Computed values

compound	space group	case	functional	result
Ag3AuLa2	Pmm2, #25	-	PET-OMat-S (machine-learned potential)	Voigt–Reuss–Hill shear modulus 13.53 GPa; VRH-averaged elastic modulus E 37.56 GPa; Voigt-Reuss-Hill Poisson ratio ν_VRH 0.388; polycrystalline P-wave velocity 2.886 km/s; transverse elastic wave velocity in the polycrystal 1.236 km/s; ΘD (elastic) 142.3 K
cubic perovskite OsBaO3	-	under 8 GPa	DFT-PBEsol	electronic density of states near the Fermi level (within about 0.2 eV) 0.786 states/eV per atom